Task: estimate the HSE06 ΔSCF on r²SCAN geometries result for an O atom (neighbours Ga at 1.85 Å (which has 4 O), In at 2.12 Å (5 O), In at 2.15 Å (5 O); 3.6 Å from the defect) at an O vacancy (charge 0; the missing O was bonded to 3 In and 1 Ga; nearest metals Ga at 1.4 Å, In at 1.9 Å, In at 2.2 Å, In at 2.6 Å and Ga at 3.4 Å) in InGaZnO4 with an amorphous structure (remark: not checked against measurements; a learned potential made the glass).
Answer: XPS chemical shift ΔEb of the O 1s level relative to its mean in the defect-free film -0.16 eV